Calculated properties

When hexagonal Zr₂Pt₂GaAl (P-6m2) is calculated with r²SCAN, the volume is 17.2 Å³/atom.
When trigonal Li₁₄Mn₂O₉ (P-3) is calculated with GGA-PBEsol, the volume is 9.2 Å³/atom.
When La4CoBi2 (I4/mmm) is calculated with r²SCAN, the volume is 32.2 Å³/atom.
When RuN4 (P-1) is calculated with GGA-PBEsol, the volume is 8.2 Å³/atom.